Simulation summary

tetragonal NbRuPtCu [P4mm], at the lattice parameters of NbRuPtAl / DFT-PBEsol / mean nearest-neighbour (NN) spacing: 2.643 Å / ⟨d⟩ from the Cu site to its 12 NNs: 2.728 Å
ZrIrSi3 [I4mm], on the lattice of LaIrSi3 / DFT-PBEsol / mean nearest-neighbour (NN) spacing: 2.498 Å / ⟨d⟩ from the Zr site to its 17 NNs: 3.256 Å
cubic Pt$_7$Li [Fm$\bar{3}$m], at the lattice parameters of Pt$_7$Cu / DFT-PBEsol / mean nearest-neighbour (NN) spacing: 2.745 Å / ⟨d⟩ from the Li site to its 12 NNs: 2.745 Å
Na [Im-3m], +6.75% shear strain between [110] and [001] / DFT-PBEsol (remark: doubtful) / mean nearest-neighbour (NN) spacing: 3.499 Å / minimum distance from Na to its nearest neighbors: 3.499 Å / maximum first-shell bond length around sodium: 3.728 Å
trigonal BaGaSnH [P3m1], at the lattice parameters of SrGaSnH / DFT-PBEsol / mean nearest-neighbour (NN) spacing: 2.163 Å / ⟨d⟩ from the Ba site to its 3 NNs: 2.583 Å
TaRuSb [F-43m], on the lattice of ZrRuSb / DFT-PBEsol / mean nearest-neighbour (NN) spacing: 2.715 Å / ⟨d⟩ from the Ta site to its 4 NNs: 2.715 Å
cubic LiPdGa$_2$ [Fm$\bar{3}$m], at the lattice parameters of LiPdAl$_2$ / DFT-PBEsol / mean nearest-neighbour (NN) spacing: 2.619 Å / ⟨d⟩ from the Ga site to its 8 NNs: 2.619 Å
zinc-blende CdTe [F-43m], +2.4% uniaxial strain along [110], other dimensions held / DFT-PBEsol / mean nearest-neighbour (NN) spacing: 2.828 Å / minimum distance from Cd to its nearest neighbors: 2.828 Å / maximum first-shell bond length around cadmium: 2.840 Å
PbZnS2 [P-4m2], on the lattice of CdZnS2 / DFT-PBEsol / mean nearest-neighbour (NN) spacing: 2.333 Å / ⟨d⟩ from the Pb site to its 4 NNs: 2.656 Å
rock-salt HfC [Fm$\bar{3}$m], [001]–[110] shear strain: +1.5% / DFT-PBEsol / mean nearest-neighbour (NN) spacing: 2.303 Å / minimum distance from Hf to its nearest neighbors: 2.303 Å / maximum first-shell bond length around hafnium: 2.303 Å
trigonal CaPb$_2$P$_2$ [P$\bar{3}$m1], at the lattice parameters of CaCd$_2$P$_2$ / DFT-PBEsol / mean nearest-neighbour (NN) spacing: 2.738 Å / ⟨d⟩ from the Pb site to its 7 NNs: 3.024 Å
NaGaTe₂ [I4̄2d, tetragonal], on the lattice of CuGaTe2 / DFT-PBEsol / mean nearest-neighbour (NN) spacing: 2.546 Å / ⟨d⟩ from the Na site to its 4 NNs: 2.695 Å
Janus SnSSe [P3m1], +3% biaxial strain in the (0001) plane, other dimensions held / PBE+D3(BJ) / mean nearest-neighbour (NN) spacing: 2.678 Å / minimum distance from S to its nearest neighbors: 2.652 Å / maximum first-shell bond length around sulfur: 2.652 Å
hexagonal PdSb [P6$_3$/mmc], at the lattice parameters of NiSb / DFT-PBEsol / mean nearest-neighbour (NN) spacing: 2.565 Å / ⟨d⟩ from the Pd site to its 8 NNs: 2.578 Å
MgSc [Pm-3m], on the lattice of MgLa / DFT-PBEsol / mean nearest-neighbour (NN) spacing: 3.383 Å / ⟨d⟩ from the Sc site to its 8 NNs: 3.383 Å
cubic RbI [Pm$\bar{3}$m], at the lattice parameters of CsI / DFT (r2SCAN) / mean nearest-neighbour (NN) spacing: 3.995 Å / ⟨d⟩ from the Rb site to its 8 NNs: 3.995 Å